rev-vdW-DF2 gives the reaction H2* → 2 H* on Ir(111) precovered with 7.8 CH per nm² (1.03 nm² cell) (remark: this method missed its lab check on clean surfaces' barriers; a stray imaginary mode, so a lower structure may lie near; the saddle is mainly another motion than the bond's breaking; the clean surface's value is doubtful) a ΔETS relative to the clean surface (gas-phase reference for both) of 0.15 eV.

RPBE on rescaled r2SCAN geometries predicts that a free-standing wire, 0.75 nm across and running along [111], of PtAl (P2_13) (26 atoms per repeat, as Al13Pt13, 300 K, current along the wire) (remark: not checked against measurements; partly reconstructed from the ideal cut; very sensitive to the Fermi level) has a conductance in the ballistic limit of 2.21 G₀, a G_ballistic/A of 0.373 ×10¹⁵ S/m², an area-normalized ballistic conductance relative to bulk of 1.60 and a CRTA conductivity divided by the bulk value at identical τ of 1.08.

LAK on r2SCAN geometries predicts that an O atom (bonded to 3 Ga; 3.36 Å from the defect) at interstitial H (charge -1; as a hydroxyl; nearest metals Ga at 2.3 Å, Ga at 2.5 Å, Ga at 2.6 Å, Ga at 2.9 Å and Ga at 3.2 Å) in non-crystalline Ga2O3 (remark: such values missed their lab check; a learned potential made the glass; metals trap two of the electrons, and in HSE06 such forms are almost never as stable as charge +1; includes a lasting rearrangement of the glass) has a ¹⁷O quadrupole coupling constant (C_Q) of 5.49 MHz.

a collision-limit estimate on ωB97M-V//PBE0-D3(BJ) with Lindemann falloff predicts that the gas-phase reaction Al(N(CH3)2)2(Me-amd) → Al(N(CH3)2)(Me-amd) + N(CH3)2 (Me-amd: N,N'-dimethylacetamidinate) (remark: not checked against measurements) has a log10 of an upper bound on the rate constant in s⁻¹ at 300 °C, in 100 Pa of N2 of -16.6.

ωB97X-D3(BJ) predicts that the transition state of the gas-phase oxidative addition Ir(CH2CHCH2)(CO)2 + HCl → IrH(CH2CHCH2)Cl(CO)2 (singlet path) has a length of the Cl-H bond being cleaved of 1.61 angstrom, a Mayer bond order for the Cl-H bond being cleaved of 0.44, a distance between the Ir and Cl atoms of the bond being made of 2.62 angstrom, an Ir–Cl Mayer bond order (forming bond) of 0.41, a distance between the Ir and H atoms of the bond being made of 1.67 angstrom and an Ir–H Mayer bond order (forming bond) of 0.50.

PBEsol (partly with r2SCAN force constants) + T-matrix and Boltzmann transport predicts that molybdenum at a substitutional site in diamond (C) (charge +1, 1 unpaired electron, no free-carrier scattering, 1e20 defects/cm³) (remark: the same calculation in r2SCAN missed its lab check on dopants that give free carriers; leaves out scattering by the defect's spin or reorientation; rough, as its electronic state depends on the k-points; sensitive to a small gap between the defect's levels) has a κph at T = 200 K of 303 W/(m·K), a κph at T = 400 K of 336 W/(m·K) and a κph at T = 600 K of 329 W/(m·K).

ωB97M-V//ωB97X-D3(BJ) gives the gas-phase dissociation GeF4(NH3)⁻ (in loosely held pieces) → GeF4⁻ + NH3 (remark: not checked against measurements) a 0 K dissociation energy of 0.28 eV.

DD-r2SCAN gives a vacant sulfur site in cubic ZnS (in its lowest form at each charge) (remark: not checked against measurements) a (0/-) level relative to the valence band maximum of 3.31 eV, a linear pressure coefficient of ε(0/-1) − E_VBM of -30 meV/GPa and a ∂(E_CBM − ε(0/-1))/∂P of 92 meV/GPa.

r2SCAN+rVV10//rev-vdW-DF2 gives the reaction SiH3CH2CHCH2* → SiH2CH2CHCH2* + H* on Co/Si-terminated CoSi(100) (remark: not checked against measurements; the slab's lower magnetic state isn't used) a ΔE of reaction with adsorbates at infinite separation of -0.59 eV.

r2SCAN with a full core hole gives an O atom (neighbours Zn at 1.95 Å (which has 4 O), In at 2.09 Å (6 O), In at 2.20 Å (6 O)) in amorphous In-Ga-Zn oxide (In:Ga:Zn = 2:1:2) (defect-free, quenched sample 3, 1 eV broadening, energy scale calibrated to ZnO's measured peak) (remark: such values missed their lab check; a learned potential made the glass) an O K-edge absorption onset at a cross section of 0.25 Mb of 531.21 eV, an absorption-weighted mean photon energy ⟨E⟩ at the O K edge from 528 to 548 eV of 538.29 eV, a position of the 1st of 4 absorption peaks at the O K edge of 533.1 eV, an absorption peak position E_peak at the O K edge (peak 2 of 4) of 535.9 eV, an O K-edge XANES peak position (peak 3 of 4) of 538.3 eV and a location of the 4th of 4 maxima in the O K-edge absorption cross-section of 540.6 eV.

PBEsol on rescaled r2SCAN geometries (VASP) gives Ge_Ru at the (111) intrinsic stacking fault in Ru (Fm-3m) (relative to its site in the bulk) (remark: not checked against measurements; the reference site may not be converged) an E_site at d = 1.1 Å from the fault center (hexagonal layer) of 0.433 eV, a site energy at 3.2 Å from the fault center (cubic stacking) of 0.143 eV and a site energy at 5.4 Å from the fault center (cubic stacking) of -0.056 eV.

r2SCAN gives oxygen substituting for germanium in zinc-blende Ge0.5Si0.5 an O–Si nearest-neighbour bond length for charge 0 of 1.70 angstrom, an O off-site displacement, q = 0 of 1.00 angstrom, an O–Si nearest-neighbour bond length for charge -1 of 1.69 angstrom and an O off-site displacement, q = -1 of 1.26 angstrom.

r2SCAN predicts that TiSi2 (Fddd) (C54 structure, axes b < a < c, in tension along [001], other stresses relaxed) (remark: past the first instability in r2SCAN) has a minimum phonon frequency over q-points commensurate with a small supercell at a tensile strain of 10% (excluding acoustic modes at Γ, imaginary given as negative) of 1.72 THz and a minimum phonon frequency over q-points commensurate with a small supercell at a tensile strain of 17.5% (excluding acoustic modes at Γ, imaginary given as negative) of -4.40 THz.

r2SCAN-D4//ωB97X-D3(BJ) gives the gas-phase reaction of Ni(CO)3 with NH3 giving the oxidative-addition product NiH(NH2)(CO)3 (remark: the same calculation in ωB97M-V missed its lab check on transition metals' reaction enthalpies; a species has a lower, rearranged form) an enthalpy of reaction at 298 K of 131.8 kJ/mol.

RPBE on r2SCAN geometries gives interstitial aluminum in WSi2 (I4/mmm) (remark: not checked against measurements; may not be converged with the cell's size; it pushes an atom of Si off its site) a solution energy of Al relative to bulk Al of 5.67 eV.

r2SCAN on r2SCAN+rVV10 geometries predicts that the reaction Hf-O + HCl → Hf-Cl + H-O of one molecule with one Hf-O bond in amorphous HfO2 (mean over 3 typical bonds) (remark: the same calculation in r2SCAN+rVV10 missed its lab check on reaction energies; a learned potential made the glass; the search is unsure in glasses with a metal; many such bonds gave no path; at some sites the attacked bond doesn't fully break; at some sites it includes a lasting rearrangement of the glass) has an energy of reaction from the separated gas molecule and glass, negative when energetically favored of 2.08 eV.

r2SCAN gives a freestanding 1.86 nm (100) film of Au (Fm-3m) (9 atomic layers) a relaxed interlayer distance between layers 1 and 2 from the top of 2.025 angstrom, a relaxed interlayer distance between layers 2 and 3 from the top of 2.063 angstrom and a relaxed interlayer distance between layers 3 and 4 from the top of 2.067 angstrom.

ωB97X-D3(BJ) predicts that gaseous Nb(CH3)Br4 has a μ of 1.15 D.

harmonic transition-state theory on optB88-vdW//rev-vdW-DF2 predicts that the elementary step SiCl2I2* → SiClI2* + Cl* on the Ru/Si-terminated (110) surface of RuSi in the CsCl structure type (remark: the same calculation in rev-vdW-DF2 missed its lab check on barriers; the path may rise further; it probably has a faster way to split; only an estimate, as no saddle converged; further bonds break past the saddle) has a log10 of the forward rate constant in s⁻¹ at 200 °C of 11.2, a log10 of the forward rate constant in s⁻¹ at 300 °C of 11.3, a log10 of the forward rate constant in s⁻¹ at 400 °C of 11.4, a log10 kb (s⁻¹ per site, unit coverages) at 300 °C of 0.8 and a log10 of the reactive uptake coefficient per gas-surface collision at T = 300 °C of 0.0.

HISS gives platinum at a substitutional site in diamond-cubic Ge (Fd-3m) (net spin 1 μB at charge +1 and 0 μB at charge 0) (remark: the spin is unsure) a ΔQ in the one-dimensional configuration coordinate diagram (+1/0) of 2.67 amu^½ Å and a largest single-atom relaxation between charge states +1 and 0 of 0.10 angstrom.

RPBE//r2SCAN+rVV10 predicts that the reaction AsH3(g) → AsH2* + H* (dissociative adsorption) at the two atoms of one dimer (bare Si and bare Si) on clean Si(001)-(2×1) with one Sn atom in the nearest equivalent top-layer site not bonded to the reaction site (2.36 nm² cell) (remark: not checked against measurements; the adsorbed state is at another site) has a pre-reaction adsorption energy, negative when bound of -0.41 eV.

r2SCAN+rVV10 predicts that one H2O molecule on free-standing monolayer h-BN with a ten-atom hole (two fused rings) whose 8 rim atoms each carry one H (the relaxed defect's two sides differ, and one is called the upper) (remark: r2SCAN+rVV10 missed its lab check on the few such cases measured; the molecule can also react with the sheet) has an adsorption energy (in its physisorption well on the upper side, negative if bound) of -0.370 eV and a barrier to pass through the sheet from its physisorption well on the upper side of 0.089 eV.

PBEsol gives anatase TiO2:P,N (2 P replacing Ti, 2 N replacing O, 8-formula-unit cell) (lowest arrangement found, stress-free) (remark: the same calculation in r2SCAN+rVV10 missed its lab check; the rutile cell is partly reconstructed; these methods wrongly put other TiO2 phases below rutile) an E − E_rutile of -91.2 meV per formula unit.

r2SCAN+rVV10//rev-vdW-DF2 gives the reaction Mo((CH3)3CN)2Cl2* + SiH3* → Mo((CH3)3CN)2Cl* + SiH3Cl* on Mo(110) (remark: this method puts whole depositions too far uphill) a ΔE of reaction with adsorbates at infinite separation of 0.85 eV.